{"formula": "Ba₂AcAu₃Si₃", "sg": "P6̄m2", "xc": "r²SCAN", "volume [Å³ per atom]": 26.6}
{"formula": "C₂ON₂", "sg": "Cmc2₁", "xc": "HSE", "computed least direct gap [eV]": 4.24}
{"formula": "Cr₃GeC", "sg": "Cmcm", "xc": "r²SCAN", "bulk modulus [GPa]": 139}
{"formula": "Rb₃(SeO₄)F", "sg": "P4̄3m", "xc": "r²SCAN", "volume [Å³ per atom]": 21.2}
{"formula": "LiMgIrSn", "sg": "F4̄3m", "xc": "r²SCAN", "formation energy [eV per atom]": -0.49}
{"formula": "RbZnAs", "sg": "P6̄m2", "xc": "r²SCAN", "volume [Å³ per atom]": 28.4}
{"formula": "Y₂BeGe₂", "sg": "P4/mbm", "xc": "r²SCAN", "magnetic moment [μB per atom]": 0.00}
{"formula": "LaCdO2I", "sg": "Cmc21", "xc": "vdW-DF3-opt2", "volume [Å³ per atom]": 24.3}